formula; case; method; remark; avg. bond distance for Sr [Å]; minimum bond length around Sr [Å]; effective coordination number of Sr; maximum strontium offset with respect to its site in the ideal structure [Å]; avg. bond distance for Ti [Å]; minimum bond length around Ti [Å]
Zr-substituted Ruddlesden-Popper Sr4Ti3O10 (2 Zr on Ti sites per 2 f.u.); most stable of the configurations tested, unstressed P21/c structure; r2SCAN+rVV10; "not checked against measurements; the Ruddlesden-Popper cell can't hold tilts that may lower it"; 2.694; 2.462; 9.3; 0.16; 1.964; 1.932